First-principles data

When gaseous Co(CO)(NO)(OH2) (name: aqua(carbonyl)(nitrosyl)cobalt) is calculated with ωB97M-V//ωB97X-D3(BJ) (remark: spin-contaminated), the Co 3d component of the MO emptied upon vertical ionization is 91 %, the Co 4s component of the MO emptied upon vertical ionization is 7 % and the RMS radius of the orbital vacated by vertical ionization is 0.9 Å.

We ran ωB97M-V//ωB97X-D3(BJ) on gaseous Co(SiCl3)(CO)3 (name: tricarbonyl(trichlorosilyl)cobalt) and found that its Co 3d component of the MO emptied upon vertical ionization is 76 %, its C 2p component of the MO emptied upon vertical ionization is 8 %, its O 2p component of the MO emptied upon vertical ionization is 7 % and its RMS radius of the orbital vacated by vertical ionization is 1.3 Å.

We ran ωB97M-V//ωB97X-D3(BJ) on gaseous CoF(CO)2 (name: dicarbonylfluorocobalt) and found that its Co 3d component of the MO emptied upon vertical ionization is 72 %, its C 2p component of the MO emptied upon vertical ionization is 9 %, its F 2p component of the MO emptied upon vertical ionization is 8 %, its O 2p component of the MO emptied upon vertical ionization is 7 % and its RMS radius of the orbital vacated by vertical ionization is 1.3 Å.

We ran ωB97M-V//ωB97X-D3(BJ) on gaseous CoCp(C2H4)2 (name: (cyclopentadienyl)bis(ethylene)cobalt) and found that its Co 3d component of the MO emptied upon vertical ionization is 93 %, its C 2p component of the MO emptied upon vertical ionization is 4 % and its RMS radius of the orbital vacated by vertical ionization is 0.9 Å.

We ran ωB97M-V//ωB97X-D3(BJ) on gaseous CoCp(C2H4) (name: (cyclopentadienyl)(ethylene)cobalt) and found that its Co 3d component of the MO emptied upon vertical ionization is 96 % and its RMS radius of the orbital vacated by vertical ionization is 0.8 Å.

When gaseous CoCp(OH2) (name: aqua(cyclopentadienyl)cobalt) is calculated with ωB97M-V//ωB97X-D3(BJ), the Co 3d component of the MO emptied upon vertical ionization is 92 %, the C 2p component of the MO emptied upon vertical ionization is 6 % and the RMS radius of the orbital vacated by vertical ionization is 1.0 Å.

When gaseous CoCp(CO)(N2) (name: carbonyl(cyclopentadienyl)(dinitrogen)cobalt) is calculated with ωB97M-V//ωB97X-D3(BJ) (remark: a ground state's spin is unsure), the Co 3d component of the MO emptied upon vertical ionization is 64 %, the C 2p component of the MO emptied upon vertical ionization is 21 %, the N 2p component of the MO emptied upon vertical ionization is 8 % and the RMS radius of the orbital vacated by vertical ionization is 1.5 Å.

We ran ωB97M-V//ωB97X-D3(BJ) on gaseous Co(NMe2) (name: (dimethylamido)cobalt) (remark: a ground state's spin is unsure; spin-contaminated; not a one-electron transition, so may not be a spectrum's first strong band) and found that its Co 3d component of the MO emptied upon vertical ionization is 99 % and its RMS radius of the orbital vacated by vertical ionization is 0.7 Å.

When gaseous Co(CO)2(NO)(CNMe) (name: dicarbonyl(methyl isocyanide)(nitrosyl)cobalt) is calculated with ωB97M-V//ωB97X-D3(BJ) (remark: spin-contaminated), the Co 3d component of the MO emptied upon vertical ionization is 76 %, the C 2s component of the MO emptied upon vertical ionization is 6 %, the C 2p component of the MO emptied upon vertical ionization is 6 %, the N 2p component of the MO emptied upon vertical ionization is 5 %, the O 2p component of the MO emptied upon vertical ionization is 4 % and the RMS radius of the orbital vacated by vertical ionization is 1.2 Å.

We ran ωB97M-V//ωB97X-D3(BJ) on gaseous Co(CO)(NO)(N2) (name: carbonyl(dinitrogen)(nitrosyl)cobalt) (remark: spin-contaminated; not a one-electron transition, so may not be a spectrum's first strong band) and found that its Co 3d component of the MO emptied upon vertical ionization is 93 %, its Co 4s component of the MO emptied upon vertical ionization is 5 % and its RMS radius of the orbital vacated by vertical ionization is 0.8 Å.